Simulation summary

Task: estimate the rMS-RPBEl result for C1 Si1 W2 in Pmm2, #25.
Answer: ΔHf 0.17 eV atom⁻¹

Task: estimate the r2SCAN+SOC result for C1 N1 Ti1 Zr1 in R3m, #160.
Answer: density of states N(E) averaged over approximately EF ± 0.2 eV 0.296 states/eV per atom and ⟨vF⟩ 6.771 10⁵ m/s

Task: estimate the r²SCAN result for Ba2 Ca1 O4 Zn1 in Cmmm, #65.
Answer: mean high-frequency relative permittivity 4.218 and mean long-wavelength refractive index 2.054

Task: estimate the HSE result for Ba3 Bi2 Ca3 H3 Sb1 in R32, #155 (at p = 2 GPa).
Answer: theoretical direct band gap 1.111 eV